First-principles data

We ran MACE-MPA-0 (machine-learned potential) on Cd₂Hg₂SeTe₃ [Amm2] and found that its softest optical mode frequency at q = 0 (negative if unstable) is 20.59 1/cm. When InGa3Al4N8 [P3m1] (+0.75% uniaxial strain along [0001]) is calculated with PET-MAD-S 1.6 (machine-learned potential), the ΔE vs. the undeformed cell is 0.689 meV per atom and the uniaxial stress (+ tensile, − compressive) is 2.570 GPa. When Ti4RhCo3 [P4/mmm] is calculated with MACE-MPA-0 (machine-learned potential), the volume per atom is 13.7 Å^3/atom. When Pb₅ZnSe₆ [C2/m] (+3% strain applied along the [001] axis) is calculated with r²SCAN, the volume per atom is 28.6 Å^3/atom.